1. SiH2Cl2 adsorbed on fluorinated anatase TiO2(001), with 4.7 terminal F per nm², coverage 0.78 per nm², intact: rev-vdW-DF2//r²SCAN+rVV10 (remark: not checked against measurements; partly dissociated, with a bond stretched by over 18%; the real surface's reconstruction is left out; at best metastable, as a reacted form is lower in r2SCAN+rVV10) adsorption energy E$_{ads}$ (negative = exothermic) -0.57 eV
2. zinc blende boron nitride, $\mathrm{Fe_{B}}$ center, charge -2, 3 unpaired electrons, no free-carrier scattering, 1e20 defects/cm³: r²SCAN + T-matrix and Boltzmann transport (remark: this method missed its lab check on dopants that give free carriers; the defect's scattering is probably a little low; leaves out scattering by the defect's spin or reorientation) avg. phonon-defect scattering rate (ΔIFC only, f = 3 THz) 0.16 ns⁻¹, avg. phonon-defect scattering rate (ΔIFC only, f = 4 THz) 0.54 ns⁻¹, avg. phonon-defect scattering rate (ΔIFC only, f = 6 THz) 3.2 ns⁻¹, avg. phonon-defect scattering rate (ΔIFC only, f = 8 THz) 15 ns⁻¹, avg. phonon-defect scattering rate (ΔIFC only, f = 12 THz) 250 ns⁻¹, avg. phonon-defect scattering rate (ΔIFC only, f = 16 THz) 170 ns⁻¹